Calculations on the reaction SiH3* → SiH2* + H* (decomposition of an adsorbed fragment; the group's H moves to a surface Si atom that is three or more bonds from its site) at the two atoms of one dimer (Si-SiH3 and Si-H) on otherwise clean Si(001)-2×1 in which one C atom sits in the nearest like top site that has no bond to the site (2.36 nm² cell) with r²SCAN+rVV10 (remark: a bare dimer is flat rather than buckled in some state) yield a zero-point correction to the reaction energy of -0.04 eV.
With PBEsol on HSE06 geometries, we obtain for Si on Ga's site next to a vacancy of Ga in zinc-blende GaP in F-43m (charge +1, spin 3/2, about Cs symmetry, nucleus: P with 3 Ga at 2.34 to 2.37 Å, 3.92 Å from the atom with the most spin, mean of 2 alike) (remark: the ground state is unsure; not a gapped ground state in this method) a net spin on the atom (in its Voronoi cell) of 0.468 electrons.
With r²SCAN+rVV10//rev-vdW-DF2, we obtain for the reaction Pt(CH3)3(Cp)* + H* → Pt(CH3)2(Cp)* + CH4* on Pt(111) (remark: the same calculation in rev-vdW-DF2 missed its lab check) an activation barrier from the separately adsorbed reactants of 1.48 eV.
With r²SCAN ΔSCF on r²SCAN+rVV10 geometries, we obtain for a C atom (bonded to 3 C) of intact adsorbed (1,5-cyclooctadiene)(ethylcyclopentadienyl)iridium on clean Ir(111) (coverage 0.63 per nm²) (remark: not checked against measurements; partly dissociated, with a bond stretched by over 18%) an initial-state part of the C 1s shift (relative to C bonded to 3 C and Ir in gaseous Ir(EtCp)(cod), after adding the adsorbate-free surface's work function) of 1.29 eV.
With r2SCAN meta-GGA, we obtain for Sc substituting for Al adjacent to Ti substituting for Al (ScAl–TiAl) in 2H-aluminum nitride (charge +1, atom: Ti with 4 N at 1.90 to 1.94 Å, part of the defect) a Bader charge of Ti (ground state) of 1.99 e.
With rev-vdW-DF2, we obtain for AlHI₂* → AlHI* + I* on the Al-terminated NiAl(100) surface (remark: this method puts whole depositions too far uphill) a reaction energy (each species adsorbed separately) of -0.34 eV.
Calculations on the homogeneous gas-phase protolytic reaction between WBr₅ and HCOOH producing W(HCOO)Br₄ and HBr with ωB97M-V//ωB97X-D3(BJ) (ωB97X-V for some structures) (remark: this method missed its lab check on transition metals' reaction enthalpies; strong spin-orbit coupling is left out) yield a reaction enthalpy at 298 K of -21.3 kJ/mol, a Gibbs energy of reaction at 100 °C and 1 bar of -9.3 kJ/mol, a Gibbs energy of reaction at 200 °C and 1 bar of -6.4 kJ/mol, a Gibbs energy of reaction at 300 °C and 1 bar of -3.7 kJ/mol and a Gibbs energy of reaction at 400 °C and 1 bar of -1.1 kJ/mol.
With ωB97M-V/SMD//B3LYP-D4, we obtain for the aqueous cleavage of the Si-F bond of Si(SiH3)3-F (a cluster model of silicon after a halogen's etch) by HO2⁻ (keeping its O-O bond) (3 further explicit waters, etchant at 1 mol/L, an alternative to the lowest path found, associative path) (remark: this method missed its lab check; rough, as a constrained structure stands in for a saddle) a Gibbs energy barrier at 25 °C (largest rise from the reactants or any minimum reached first) of 36.9 kJ/mol.
With ωB97X-D3(BJ), we obtain for the reactant complex of the gas-phase protolysis Ti(N(CH3)2)2Cl2 + N2H4 → Ti(N(CH3)2)(NH2NH)Cl2 + HN(CH3)2 (singlet) an entropy at 298 K and 1 bar relative to the separated reactants of -174.1 J/(mol K) and a total Hirshfeld charge on the first reactant's atoms of -0.17 e.
Calculations on the reaction Ni(dmap)2* → Ni(CH3N(CH3)CH2C(CH3)O)(dmap)* + H* on Ni/Si-terminated NiSi(111) precovered with 1.3 dmap per nm² (1.54 nm² cell, dmap: 1-dimethylamino-2-propoxide) with harmonic transition-state theory on r²SCAN+rVV10//rev-vdW-DF2 (remark: the same calculation in rev-vdW-DF2 missed its lab check on clean surfaces' barriers; the barrier may be far too high, as the path may not begin at the reactant's lowest pose; may be too fast, as any rise to the separated fragments isn't counted) yield a log10 of the forward rate constant in s⁻¹ (200 °C) of -6.5, a log10 of the forward rate constant in s⁻¹ (300 °C) of -2.6, a log10 of the forward rate constant in s⁻¹ (400 °C) of 0.0 and a log10 of the reaction probability per collision from the gas (300 °C, if the layer doesn't block it) of 0.0.
Calculations on the reaction cyclo[CH2CH2CH2CH2CH2]* → cyclo[CH2CH2CH2CH2CH]* + H* on Al-terminated Ni2Al3(10-11) with rev-vdW-DF2 (remark: not checked against measurements) yield a reaction energy (each species adsorbed separately) of -0.48 eV.
Calculations on Br on S's site in zinc-blende ZnS in F-43m with DD-RSH-CAM (remark: this method missed its lab check) yield a highest stable charge of 1 e and a lowest stable charge of 0.00 e.